{"compound": "orthorhombic ordered Mg0.5Zn0.5O", "space_group": "Cmmm, #65", "method": "DFT (PBEsol)", "average volume per atom [Å^3/atom]": 12}